[r2SCAN meta-GGA] Yb3Zn11 [Immm]: reflectance (450 nm) = 62 %, reflectance (550 nm) = 63 %, reflectance (633 nm) = 71 %, reflectance (650 nm) = 71 %
[r2SCAN+U] Ca4Mn2Al2O11 [Fmmm]: electrons per atom (filled shells, Mn 3d) = 4.8, band centre from the valence band top (filled shells, Mn 3d) = -4.97 eV, electrons per atom (filled shells, Al 3p) = 0.7, band centre from the valence band top (filled shells, Al 3p) = -4.44 eV, electrons per atom (filled shells, O 2p) = 5.2, band centre from the valence band top (filled shells, O 2p) = -3.27 eV
[r2SCAN meta-GGA] Pd8ZnP2 [C2/m]: unscreened plasma energy of free electrons = 4.03 eV, least unscreened plasma energy over polarisations = 3.63 eV, lowest plasmon = 15.63 eV, plasmonic quality −ε1/ε2 at 633 nm = 0.23, sunlight absorbed by an opaque piece = 39 %, daylight through a 10 nm film = 27 %
[r2SCAN meta-GGA] IrPdZnGa [F-43m]: electrons per atom (filled shells, Ga 4s) = 1.2, band centre from the Fermi level (filled shells, Ga 4s) = -7.97 eV, electrons per atom (filled shells, Ga 4p) = 2.5, band centre from the Fermi level (filled shells, Ga 4p) = -4.71 eV
[r2SCAN meta-GGA] CaBi2InO6 [R3]: nearest neighbours (In–O) = 2.14 Å, nearest neighbours (Bi–O) = 2.27 Å, nearest neighbours (Ca–O) = 2.31 Å
[r2SCAN+rVV10] SbSe [P-3m1]: volume = 28.1 Å³/atom
[r2SCAN meta-GGA] Pu2Ni4GaSi3 [P-4m2]: plasma frequency = 2.31 eV, rms Fermi velocity = 1.84 ×10⁵ m/s, resistivity times mean free path = 19.0 ×10⁻¹⁶ Ω m², lowest plasma frequency = 1.21 eV, highest plasma frequency = 2.70 eV, resistivity times mean free path along best axis = 14.5 ×10⁻¹⁶ Ω m²
[r2SCAN meta-GGA] Ta4CrMn3 [P4/mmm]: mean Bader charge (Ta) = 0.63 e, mean Bader charge (Cr) = -0.29 e, mean Bader charge (Mn) = -0.74 e